formula, system, theory, remark, shortest adsorbate-surface Ru-Ru bond length [Å], longest Ru–C bond in the adsorbed species [Å], r(C–O) within the adsorbate [Å]
"Ru(CO)2* on CO-precovered Ru(0001), 7.9 CO nm⁻²", 1.02 nm² cell, rev-vdW-DF2, an adsorbed state may be short-lived, 2.46, 1.91, 1.15